Calculated properties

ZrSCl (Pmmn)
functional: r2SCAN, from the optical spectrum
free-carrier plasma frequency ωp: 4.14 eV